DFT results

Compound; Symmetry; Functional; ρλ along the worst axis [×10⁻¹⁶ Ω m²]
SrPt2Au4; I4/mmm, tetragonal; r2SCAN meta-GGA; 28.0
NdCo2B2; P21/c, monoclinic; r2SCAN meta-GGA; 51.5